## the Σ19 (532)[-111] symmetric tilt grain boundary in diamond-cubic Si
DFT (r2SCAN) results
shortest Si-Si distance: 2.28 Å

## MoSi2 [I4/mmm], C11b structure, under a constant hydrostatic pressure of 4 GPa, in tension along [100], other stresses relaxed, stress and strain counted from the hydrostatic state
DFT (r2SCAN) results
remark: past the first instability in r2SCAN
shortest Si-Si distance (among the unstrained crystal's neighbours, at the highest stress): 2.49 Å
longest Si-Si distance (among the unstrained crystal's neighbours, at the highest stress): 2.74 Å
shortest Mo-Si distance (among the unstrained crystal's neighbours, at the highest stress): 2.57 Å
longest Mo-Si distance (among the unstrained crystal's neighbours, at the highest stress): 2.70 Å